Simulation summary

compound	symmetry	case	method	remark	surface energy [J/m2]
AlInBP3(11-20) slab	P3m1	5.6 Å thick	DFT-HSE06	-	0.4
MoCo3Al2	P4/mmm	(110) surface, 9.7 Å film	r2SCAN-L	doubtful: it includes the strain energy of another functional's geometry	2.5
ZrPtGe	P63mc	(11-20) surface, 8.6 Å film	SevenNet-0 (machine-learned potential)	-	1.2
Ni2PtCoFe2(110) slab	P4mm	7.3 Å thick	MACE-MPA-0 (machine-learned potential)	-	2.2
Pt2ThB2C(100) slab	I4/mmm	3.8 Å thick	DFT-r2SCAN	-	1.9
PdSrSi(001) slab	P2_13	6.5 Å thick	SCAN+rVV10	doubtful: it includes the strain energy of another functional's geometry	1.2
MnCoGa	I4mm	(100) surface, 5.9 Å film	HSE12	doubtful: it includes the strain energy of another functional's geometry	1.7
Ba2Cu3Se2O2	I4/mmm	(100) surface, 8.0 Å film	MACE-MPA-0 (machine-learned potential)	-	0.5
Li2CN2	I4/mmm	(100) surface, 7.3 Å film	LAK	doubtful: it includes the strain energy of another functional's geometry	0.5
TaWO4	Pmn21	(100) surface, 5.5 Å film	HSE12s+SOC	doubtful: it includes the strain energy of another functional's geometry	1.1
Zn5Pd4Zr(110) slab	P4/mmm	4.3 Å thick	HSE12s	doubtful: it includes the strain energy of another functional's geometry	1.3
BaSr2CaSb2O	I4mm	(100) surface, 4.9 Å film	DFT-PBEsol	-	0.5
AlIrTcTa(110) slab	F-43m	6.5 Å thick	r2SCAN+SOC	doubtful: it includes the strain energy of another functional's geometry	2.9
Mg2Zn3S4Se	Cm	(010) surface, 5.9 Å film	DFT-r2SCAN	-	0.6
HfO2(100) slab	C2/m	5.2 Å thick	DFT-PBEsol	-	1.1
ordered Hg0.4Zn0.6Te(11-20) slab	R3m	8.8 Å thick	Stillinger-Weber (force field)	-	0.6
Ni2CoRu(11-20) slab	P-6m2	3.8 Å thick	DFT-PBEsol	-	2.9
Tl2CuAgCl6(100) slab	I4/mmm	6.9 Å thick	SevenNet-0 (machine-learned potential)	-	0.1
Nb6NiCu	I4/mmm	(100) surface, 4.6 Å film	DFT-PBEsol	-	2.3
Pt5Co(010) slab	Cmmm	11.6 Å thick	DFT-PBEsol	-	2.1
AgTi2Zr3(110) slab	P4/mmm	8.7 Å thick	r2SCAN+SOC	-	1.7
Rb2PBr5	I4mm	(100) surface, 11.6 Å film	PET-OMat-S (machine-learned potential)	-	0.1
Cu3Ag2Pt(110) slab	Pmmm	8.8 Å thick	rMS-RPBEl	doubtful: it includes the strain energy of another functional's geometry	1.1
IrCs2OCl5(001) slab	Cmcm	8.6 Å thick	DFT (LDA)	doubtful: it includes the strain energy of another functional's geometry	0.2